First-principles data

α-cristobalite SiO2(101) with 4.9 single silanols per nm², band of the bend of OH bonded to Si (mixed with the Si-O stretch of OH bonded to Si; the lower in wavenumber of 2 such; one mode per cell) at the reacting site after the step O-Hf(C5H5)(OH)2* + H2O → O-Hf(OH)3* + CpH (earlier: HfCp(NMe2)3 binds at O-H and loses NMe2 as HNMe2, then H2O replaces the grafted group's NMe2 with OH, releasing HNMe2 (twice)), 1.6 nm² cell; r2SCAN+rVV10 (remark: such values missed their lab check in r2SCAN+rVV10; the product may have lower forms); harmonic wavenumber: 987 cm-1
beta-trisilicon tetranitride, Se_N, charge +2, spin 1/2, on the N site with 3 Si at a mean 1.73 Å, about C3h symmetry, nucleus: Si with 3 N at 1.68 to 1.69 Å and 1 Se at 2.25 Å, 2.25 Å from the atom with the most spin, mean of 3 alike; DD-PBE0 on HSE06 geometries; net spin on the atom (in its Voronoi cell): 0.001 electrons
4H-carborundum, Mg_Si-F_C pair, 4H polytype, charge 0, spin 1/2, on the hexagonal site of C and the quasi-cubic site of Si, about C1 symmetry, nucleus: Si with 4 C at 1.87 to 1.90 Å, 3.11 Å from the atom with the most spin; HSE06 (remark: this charge is never the stable one; the isotropic part lacks core polarization); isotropic ²⁹Si hyperfine coupling a: -18.3 MHz; axial ²⁹Si hyperfine coupling b (A∥ = a + 2b): -1.03 MHz
bixbyite indium sesquioxide, Sn_In-C_O pair, charge 0, spin 1/2, on the In site with 6 O at a mean 2.18 Å, about C1 symmetry, nucleus: In with 5 O at 2.14 to 2.43 Å and 1 C at 2.18 Å, 2.18 Å from the atom with the most spin; r2SCAN on HSE06 geometries (remark: the isotropic part lacks core polarization); isotropic ¹¹⁵In hyperfine coupling a: -225 MHz; axial ¹¹⁵In hyperfine coupling b (A∥ = a + 2b): 4.24 MHz
reaction MoF6* + Zn* → MoF5* + ZnF* on Mo(110) precovered with 14.3 Zn per nm², slab cell with a surface area of 1.12 nm²; rev-vdW-DF2 (remark: the barrier may be too low, as DFT didn't follow the whole path; DFT didn't follow the whole path); Mo-F distance in the transition state (breaking bond): 2.62 Å; F-Zn distance in the transition state (forming bond): 2.11 Å; magnitude of the transition state's imaginary frequency (rigid slab): 86 cm-1; net Bader charge on the adsorbate in the transition state: -1.27 e; zero-point correction to the forward barrier: 0.00 eV
wurtzite zinc(II) oxide in P63mc, Cr_Zn, N↑ − N↓ equivalent to 2 μB at q = +2 and 3 μB at q = +1; r²SCAN (remark: from an extrapolated curve; such barriers missed their lab check, and real ones can be far lower); classical capture barrier from the configuration-coordinate curves (electron capture at charge +2): 0.10 eV; Marcus capture barrier (electron capture at charge +2): 0.10 eV; Marcus capture barrier (hole capture at charge +1): 0.00 eV
In-Ga-O in the amorphous phase (In:Ga at. ratio 1:1), Ga atom (bonded to 5 O; 2.50 Å from the defect) at interstitial H (charge +1; as a hydroxyl; nearest metals In at 2.4 Å, Ga at 2.4 Å, Ga at 2.5 Å, In at 2.6 Å and In at 3.8 Å); LAK on r2SCAN geometries (remark: such values missed their lab check; a learned potential made the glass); quadrupole coupling C_Q of ⁷¹Ga: 11.6 MHz
the reaction Si3H8* → SiH3SiHSiH3* + H* on Ni/Si-terminated NiSi(111) precovered with 1.3 iPr-amd per nm², 1.54 nm² cell, iPr-amd: N,N'-diisopropylacetamidinate; r2SCAN+rVV10//rev-vdW-DF2 (remark: the same calculation in rev-vdW-DF2 missed its lab check on clean surfaces' barriers; an adsorbed state may be short-lived; only a state on top of the layer, and a chemisorbed one may have been missed; it may split as it lands; a lower path, on which other bonds change too, may exist); activation barrier from the adsorbed reactant: 0.42 eV
Ga-Zn-O in the amorphous phase (Ga:Zn at. ratio 5:1), Zn atom (neighbours O at 1.91, 1.95, 1.99 and 2.03 Å; nearest metal Ga at 2.83 Å; 2.49 Å from the defect) at an O vacancy (charge +2; the missing O was bonded to 2 Ga and 1 Zn; nearest metals Ga at 2.0 Å, Ga at 2.1 Å, Zn at 2.5 Å, Ga at 3.6 Å and Zn at 3.7 Å); LAK on r2SCAN geometries (remark: such values missed their lab check; a learned potential made the glass); quadrupole coupling C_Q of ⁶⁷Zn: 17.8 MHz; field-gradient asymmetry η: 0.44
nitrogen dangling bond with two Si neighbours and one Ga neighbour plus an added F atom, near the interface of Si3N4 grown on the polar faces of GaN, amorphous Si3N4 on GaN(0001) (Ga face), interface no. 1, 1.3 Å from the interface into the Si3N4; r²SCAN (remark: one site in one model; shallow levels aren't counted; a lower structure may be missing; the passivant doesn't stay bonded at the defect; the defect moves or rebonds away from this site); stable charge with the Fermi level at the VBM of GaN: -1 e; stable charge with the Fermi level at the CBM of GaN: -2 e
2H-MoS2 in P63/mmc, N on S's site next to Ta on Mo's site, 2H polytype, at the measured lattice, charge -1, Cs symmetry, local vibrational mode: the 2nd highest of 3; RPBE; harmonic wavenumber: 574 cm-1
monoclinic zirconium oxide in P21/c, Zn_Zr, N↑ − N↓ equivalent to 1 μB at q = -1 and 0 μB at q = -2; HSE06 (remark: one charge is never the lowest (negative U); from an extrapolated curve; such barriers missed their lab check, and real ones can be far lower); Marcus capture barrier (electron capture at charge -1): 1.70 eV
2H-MoTe2 in P63/mmc, interstitial Au; HSE06 (remark: a lower state may be missing; a further charge may be stable; this method missed its lab check); highest stable charge: 1 e; lowest stable charge: -1 e
amorphous In-Ga-Zn oxide (In:Ga:Zn = 1:1:2), Ga atom (bonded to 4 O; 3.98 Å from the defect) at interstitial H (charge +1; as a hydroxyl; nearest metals Zn at 2.4 Å, Zn at 2.6 Å, Zn at 2.8 Å, Ga at 2.9 Å and In at 3.0 Å); HSE06 on r2SCAN geometries (remark: such values missed their lab check; a learned potential made the glass; includes a lasting rearrangement of the glass); quadrupole coupling C_Q of ⁷¹Ga: 11.8 MHz
bare cubic TaN(100), distorted, surface Ta atom (bonded to 5 N, and to F of the adsorbate; 0.5 Å below the adsorbate-free surface's top heavy atom; one of 4 alike) beside reacted SF4 (split into S (on Ta) and 4 × F (on Ta)), coverage 0.65 per nm²; PBEsol ΔSCF on r2SCAN+rVV10 geometries (remark: its lab check passed, but had no case like this; the thin slab distorts; the surface is metastable, as it has a lower form; the slab is probably too thin, so it may be 0.4 eV off; its calibration, in a metal, may not carry over; other products may be lower); core-level Ta 4f7/2 binding energy (from the Fermi level, calibrated to one measured line): 24.19 eV
surface-hydroxylated bixbyite-structured Y2O3(111) bearing 3.1 bridge-bonded OH per nm², O atom (in C5H7O2; bonded to C, and to Y of the surface; accepting an H bond from O) of reacted acetylacetone (enol) (split into C5H7O2 (on Y) and H (on O)), at a coverage of 0.52/nm²; r2SCAN+rVV10 (remark: other products may be lower); bond length O-C: 1.27 Å; bond length O-Y (to the surface): 2.39 Å; hydrogen-bond length from H to its acceptor (accepted from O): 1.96 Å; height above the adsorbate-free surface's top heavy atom: 0.9 Å